{"compound": "SnCdRb2Cl6", "space_group": "R-3", "system": "Ba replacing Rb, on 1 of 8 sublattice sites", "method": "PBEsol+D3(BJ)", "remark": "doubtful: it includes the strain energy of another functional's geometry", "substitutional energy [eV]": -0.74}
{"compound": "Pd4Zn2GaSn", "space_group": "P4/mmm", "system": "neutral Sn-on-Pd antisite, 32-atom cell", "method": "r2SCAN", "average nearest-neighbor outward relaxation at the defect site [Å]": 0.060, "maximum host-atom displacement [Å]": 0.235}
{"compound": "L12 Pd3Y (111)", "space_group": "Pm-3m", "system": "4.7 Å slab", "method": "HSE06", "remark": "doubtful: it includes the strain energy of another functional's geometry", "surface formation energy [J m⁻²]": 1.36}
{"compound": "TaVIr2Ge2", "space_group": "Pm", "system": "neutral Ir vacancy (site 6 of 8), 48-atom cell", "method": "PBEsol", "remark": "doubtful", "net μ_spin per cell [Bohr magnetons]": 0.464, "highest spin magnetic moment among all atomic sites [Bohr magnetons]": 0.205}
{"compound": "Au6La5Ca", "space_group": "Immm", "method": "HSE06", "remark": "doubtful: it includes the strain energy of another functional's geometry", "E_form [eV atom⁻¹]": -0.79}
{"compound": "Zr4Hf3CN6", "space_group": "P1", "system": "O replacing N (site 1 of 6), on 1 of 12 sublattice sites", "method": "r2SCAN", "a-axis length [Å]": 3.239, "unit-cell parameter b [Å]": 5.616, "length of lattice vector c [Å]": 9.718, "average distance from the impurity site to the 6 nearest atoms [Å]": 2.368, "volumetric strain based on volume per atom [%]": 0.161}
{"compound": "Al3PtRu2", "space_group": "Cmmm", "system": "Cd replacing Al (14-fold site), on 1 of 12 sublattice sites", "method": "PBEsol", "substitutional energy [eV]": 2.77}
{"compound": "BiPdCa (110)", "space_group": "F-43m", "system": "9.5 Å slab", "method": "PBEsol", "surface formation energy [J m⁻²]": 0.77}
{"compound": "NiBaGe", "system": "slab cut parallel to the (001) plane, approximately 8 Å thick, indexed in the unit cell of the ordered structure", "method": "HISS", "mean density of states in a window of roughly ±0.2 eV centred on E_F [states/eV per atom]": 0.440}
{"compound": "IrSbTe (001)", "space_group": "P2_13", "system": "6.4 Å slab", "method": "N12-SX", "ionization energy [eV]": 4.81}
{"compound": "InSc2N3", "space_group": "Cmcm", "method": "PET-OMAD-S+D3(BJ) (machine-learned potential)", "atomic volume [Å³/atom]": 11.4}
{"compound": "AuCuSn2", "space_group": "R-3", "method": "PBEsol", "remark": "without LO-TO splitting", "highest Γ-point phonon frequency [1/cm]": 207}
{"compound": "SnZnTi6", "space_group": "Pm-3", "system": "neutral vacant Sn site, 32-atom host supercell", "method": "PBEsol", "mean density of states in a window of roughly ±0.4 eV centred on E_F [states/eV per atom]": 1.338}
{"compound": "Mo3Sc15N16F2", "space_group": "P1", "system": "pair in the far arrangement", "method": "LDA", "mean density of states in a window of roughly ±0.4 eV centred on E_F [states/eV per atom]": 0.310}
{"compound": "GaInSb2", "space_group": "R3m", "system": "Cd replacing In (site 2 of 2), on 1 of 8 sublattice sites", "method": "r2SCAN", "mean density of states in a window of roughly ±0.4 eV centred on E_F [states/eV per atom]": 0.146}
{"compound": "NiBaO2", "space_group": "Cmcm", "method": "r2SCAN", "E_form [eV atom⁻¹]": -2.06}
{"compound": "Si7GeSn6", "space_group": "Imm2", "system": "neutral vacant Sn site (site 5 of 6), 28-atom simulation cell, with respect to the elemental phases", "method": "optB88-vdW", "remark": "doubtful: it includes the strain energy of another functional's geometry", "E_form [eV]": 0.62}
{"compound": "AlB2-type HfB2", "space_group": "P6/mmm", "system": "(10-11) surface, 19.2 Å film", "method": "HSE03", "calculated energy gap [eV]": 0.00, "lab value": "bulk HfB2 (P6/mmm): band gap = 0 eV (a metal, no gap)"}
{"compound": "Ti3Hf3C2N4", "space_group": "P4mm", "system": "Se replacing N (site 3 of 4), on 1 of 16 sublattice sites", "method": "r2SCAN", "mean density of states in a window of roughly ±0.4 eV centred on E_F [states/eV per atom]": 0.249}
{"compound": "Zn3Ni8Zr", "space_group": "P3m1", "method": "r2SCAN", "mean density of states in a window of roughly ±0.4 eV centred on E_F [states/eV per atom]": 0.953}
{"compound": "corundum-type V2O3", "space_group": "R-3c", "method": "PBEsol+DMFT", "highest long-lived on-site d-electron moment in the paramagnetic (PM) phase [Bohr magnetons]": 1.625, "largest equal-time local magnetic moment of any d shell [Bohr magnetons]": 2.060}
{"compound": "Ti2MgC", "space_group": "R-3m", "system": "neutral vacant Mg site, 28-atom simulation cell, with respect to the elemental phases", "method": "r2SCAN+D3(BJ)", "E_form [eV]": 1.86}
{"compound": "Pd2SrSb (010)", "space_group": "Pnma", "system": "10.6 Å slab", "method": "HSE06", "mean density of states in a window of roughly ±0.2 eV centred on E_F [states/eV per atom]": 0.233}
{"compound": "BiCuO3 (001)", "space_group": "P2_1/c", "system": "8.4 Å slab", "method": "HISS", "E_vac − E_CBM [eV]": 4.42}